{"formula": "monoclinic Ca2MnSbO6", "sg": "#11", "xc": "optPBE-vdW", "remark": "not the ground state", "largest local spin magnetic moment μ_spin [μB]": 3.572}
{"formula": "CsVS3", "case": "thin (100)-oriented layer, about 10 Å thick, orientation given in the ordered crystal's axes, with oxygen in place of the outermost sulfur", "xc": "HSE06", "largest local spin magnetic moment μ_spin [μB]": 1.300}
{"formula": "rhombohedral Rb5AgSb2", "sg": "#166", "case": "neutral Vac_Sb, supercell size: 32 atoms", "xc": "HSE06", "largest local spin magnetic moment μ_spin [μB]": 0.074}
{"formula": "NiC4N2H8O4", "sg": "C2/m", "case": "sheet, 1 layer", "xc": "optPBE-vdW", "largest local spin magnetic moment μ_spin [μB]": 1.553}
{"formula": "monoclinic FeBi2F8", "sg": "#12", "case": "(110) surface, film thickness 11.5 Å", "xc": "HISS", "largest local spin magnetic moment μ_spin [μB]": 3.615}
{"formula": "β-MgMoO4", "sg": "C2/m", "case": "P substituting for Mg (site 1 of 2), 12.5% P", "xc": "r2SCAN", "remark": "doubtful: differences from other cells or methods may come from unequal k-meshes, smearings or other settings", "largest local spin magnetic moment μ_spin [μB]": 0.464}
{"formula": "monoclinic Ni4ZnO5", "sg": "#12", "xc": "r2SCAN", "remark": "not the ground state", "largest local spin magnetic moment μ_spin [μB]": 1.690}
{"formula": "cotunnite hafnia", "sg": "#62", "case": "Ru_Hf, 1 out of 8", "xc": "r²SCAN+rVV10", "remark": "doubtful: differences from other cells or methods may come from unequal k-meshes, smearings or other settings", "largest local spin magnetic moment μ_spin [μB]": 1.289}
{"formula": "trigonal LiRuF6", "sg": "#149", "xc": "PBEsol", "largest local spin magnetic moment μ_spin [μB]": 2.058}
{"formula": "orthorhombic RbNpCuS3", "sg": "#63", "xc": "HISS", "largest local spin magnetic moment μ_spin [μB]": 2.900}
{"formula": "tetragonal UPS", "sg": "#129", "case": "(100) surface, film thickness 9.3 Å", "xc": "HISS", "largest local spin magnetic moment μ_spin [μB]": 2.427}
{"formula": "monoclinic YNiF5", "sg": "#15", "case": "(100) surface, film thickness 8.1 Å", "xc": "HSE06", "remark": "not the ground state", "largest local spin magnetic moment μ_spin [μB]": 1.780}
{"formula": "tetragonal Zr3GeO8", "sg": "#121", "case": "Mo_Ge, 1 out of 4", "xc": "r2SCAN", "remark": "doubtful: differences from other cells or methods may come from unequal k-meshes, smearings or other settings", "largest local spin magnetic moment μ_spin [μB]": 1.156}
{"formula": "monoclinic Na5PuO6", "sg": "#12", "xc": "PBEsol", "largest local spin magnetic moment μ_spin [μB]": 1.083}
{"formula": "GdBiS3", "sg": "Cm", "xc": "LC-ωPBE", "largest local spin magnetic moment μ_spin [μB]": 6.819}
{"formula": "rhombohedral rubidium chloride", "sg": "#160", "case": "S_Cl (site 2 of 2), 1 out of 14", "xc": "ωB97X", "remark": "doubtful: differences from other cells or methods may come from unequal k-meshes, smearings or other settings", "largest local spin magnetic moment μ_spin [μB]": 0.533}
{"formula": "rhombohedral BiFeO3", "sg": "R3c", "xc": "WC", "largest local spin magnetic moment μ_spin [μB]": 3.475, "experiment": "ordered moment 3.7 μB (perovskite, for Fe, neutron diffraction)"}
{"formula": "Si2N2O", "sg": "Cmc21", "case": "Mo substituting for Si, 1 in 24", "xc": "PBEsol", "remark": "doubtful: two programs disagree under PBEsol", "largest local spin magnetic moment μ_spin [μB]": 0.984}
{"formula": "rhombohedral Na2PbMnCl6", "sg": "#146", "xc": "LDA", "largest local spin magnetic moment μ_spin [μB]": 4.763}
{"formula": "Mg24CSe23", "sg": "R3", "xc": "PBEsol", "largest local spin magnetic moment μ_spin [μB]": 1.078}
{"formula": "monoclinic gadolinia", "sg": "#12", "xc": "TASK", "largest local spin magnetic moment μ_spin [μB]": 6.749}
{"formula": "tetragonal germania", "case": "Mo_Ge, 1 out of 16", "xc": "SCAN+rVV10", "remark": "doubtful: differences from other cells or methods may come from unequal k-meshes, smearings or other settings", "largest local spin magnetic moment μ_spin [μB]": 1.649}
{"formula": "potassium manganese trifluoride", "case": "thin (100)-oriented layer, thickness ≈ 9 Å, Br substituted for the outermost F", "xc": "r2SCAN", "largest local spin magnetic moment μ_spin [μB]": 4.414}
{"formula": "rhombohedral CrAlF6", "sg": "#148", "case": "(11-20) surface, film thickness 7.4 Å", "xc": "HSE06", "largest local spin magnetic moment μ_spin [μB]": 2.568}